Simulation summary

low-cristobalite SiO2 (101) facet terminated by single silanols at 4.9/nm², S atom (in ClHSSb; bonded to H and Sb; accepting an H bond from O) of the adsorbed product of the step O-SbCl2* + H2S → O-SbCl(SH)* + HCl (earlier: SbCl3 binds at O-H and loses Cl as HCl), adsorption density 0.61 nm⁻² | r2SCAN ΔSCF on r2SCAN+rVV10 geometries (remark: its lab check passed, but had no case like this; the product may have lower forms; less sure, as electrons probably drifted into a level that the hole pulls down) | core-level S 2p3/2 binding energy (from the vacuum level of the adsorbate-free surface, calibrated to one measured line) 168.58 eV